Simulation summary

- Hf2CoB2 (Cmmm): r²SCAN states at the Fermi level 0.36 per eV per atom
- Pt8Rh2Hf (C2/m): r²SCAN states at the Fermi level 1.04 per eV per atom